At the r2SCAN+rVV10 level, a TiGa$_{3}$(001)/KZnF$_{3}$(100) stack (remark: this method failed a lab check: work of separation) shows a work of separation per unit area of 1.01 J m-2.
According to r2SCAN+rVV10, a Si(110)/rhombohedral Ga$_{2}$O$_{3}$(01-12) stack, fit 2 has a work of separation per unit area of 2.22 J m-2, a shortest nearest-neighbor distance across the interface of 1.65 Å and an interfacial dipole of 1.22 eV.
At the r2SCAN with HSE06 band edges level, Mo$_{3}$Ti/a-HfO$_{2}$ (remark: a learned potential made the glass; doubtful) shows a p-type Schottky barrier of 4.08 eV.
At the hybrid DFT (HSE06) level, InZn$_{2}$SbO$_{6}$ (R3) shows a calculated band gap of 3.09 eV.
At the DFT (r2SCAN) level, CoTa$_{2}$Si$_{2}$ (C2/m) shows a ρ of 11.37 g/cm³, an energy relative to competing phases of 37 meV per atom, an energy of cohesion of 6.59 eV/atom and a DOS at the Fermi level of 0.28 per eV per atom.
According to r2SCAN+rVV10 with HSE06 band edges, RbCl(100) on a La$_{2}$SiO$_{5}$(010) substrate has a valence band offset of RbCl with respect to La$_{2}$SiO$_{5}$ of -1.17 eV and a conduction band offset of RbCl with respect to La$_{2}$SiO$_{5}$ of -1.12 eV.
At the DFT (r2SCAN) level, AlZr$_{3}$N (Cmcm) shows a shear modulus of 97 GPa and an E of 239 GPa.
At the r2SCAN+rVV10 level, a NdSF(001)/Ge(100) stack shows a shortest nearest-neighbor distance across the interface of 2.50 Å and an interfacial dipole of -0.223 eV.
At the r2SCAN+rVV10 level, Fd-3m Ge(100) on Pm-3m BaZrO3(100) shows a work of separation per unit area of 1.62 J m-2, a shortest nearest-neighbor distance across the interface of 1.96 Å and an interfacial dipole of 3.51 eV.
According to a dielectric-dependent hybrid+SOC, a SrSnO$_{3}$/LaScO$_{3}$ heterostructure, coherently strained to (001)-oriented PbTiO$_{3}$ (remark: this method failed a lab check: barrier for electrons) has a conduction band offset of LaScO$_{3}$ with respect to SrSnO$_{3}$ of 2.46 eV.
At the r2SCAN+rVV10 level, a TaO$_{2}$(110)/TiN(100) stack, fit 2 shows a work of separation per unit area of 0.732 J m-2, a shortest nearest-neighbor distance across the interface of 2.09 Å and a contact potential difference Φ(TaO$_{2}$) − Φ(TiN) of 0.850 eV.
At the r2SCAN+rVV10 with HSE06 band edges level, a vertical Ca(OH)$_{2}$/InSe heterostructure of monolayers (remark: this method failed a lab check: barrier for holes) shows a valence band offset of InSe with respect to Ca(OH)$_{2}$ of -0.339 eV.
At the r2SCAN+rVV10 level, a TiAl(110)/Ba$_{3}$P$_{4}$(110) stack (remark: this method failed a lab check: work of separation) shows a work of separation per unit area of 1.15 J m-2.
According to r2SCAN+rVV10 with HSE06 band edges, Al(110)/BaSiN$_{2}$(010) (remark: this method failed a lab check: a barrier's change between two metals on one substrate) has an n-type Schottky barrier of 1.44 eV and a p-type Schottky barrier of 2.70 eV.
At the r2SCAN+rVV10 level, Fm-3m KCl(100) on Fm-3m CsF(100) shows a work of separation per unit area of 0.354 J m-2, a shortest nearest-neighbor distance across the interface of 2.85 Å and an interfacial dipole of 1.80 eV.
At the r2SCAN+rVV10 level, a BeSe(110)/CdP$_{2}$(100) stack shows a work of separation per unit area of 0.763 J m-2, a shortest nearest-neighbor distance across the interface of 2.26 Å and an interfacial dipole of 0.759 eV.